Calculated properties

With HSE12s, we obtain for Au$_3$AsTe$_4$ (I$\bar{4}$2m) a calculated band gap of 0.00 eV.
With hybrid DFT (HSE06), we obtain for CuAcF$_6$ (C2/m) (P = 2.5 GPa) a calculated band gap of 3.98 eV.
Calculations on PdCs$_2$F$_6$ (P$\bar{3}$m1) (P = 5 GPa) with TPSSh yield a calculated band gap of 3.66 eV.
Calculations on ZnCd$_5$S$_3$Se$_3$ (R3) with DFT (LDA) yield a calculated band gap of 0.46 eV.
With DSH, we obtain for Ba3Ga2O6 (I4/mmm) a calculated band gap of 3.84 eV.
With evGW@r2SCAN, we obtain for ScCuTe$_2$ (R3m) a calculated band gap of 1.17 eV.
Calculations on PtNO$_2$F$_6$ (Cmmm) (P = 3 GPa) with PBEsol+SOC (remark: doubtful: so small a gap may close between the k-points) yield a calculated band gap of 0.07 eV.
Calculations on GeSiC2 (P-4m2) (+3% biaxial strain in the (001) plane, other dimensions held) with hybrid DFT (HSE06) yield a calculated band gap of 2.50 eV.
With hybrid DFT (HSE06), we obtain for Li4Cl3Br (Pm-3m) (+2.4% biaxial strain in the (001) plane) a calculated band gap of 7.09 eV.
Calculations on Ge$_2$Sn$_4$SiC (Amm2) with MS0 yield a calculated band gap of 0.00 eV.
Calculations on Al$_3$PtRhRu (Amm2) ((001) in-plane biaxial strain of +3%) with hybrid DFT (HSE06) yield a calculated band gap of 0.00 eV.
Calculations on VTaNb (Imma) (applied [100]–[001] shear of +3%) with hybrid DFT (HSE06) yield a calculated band gap of 0.00 eV.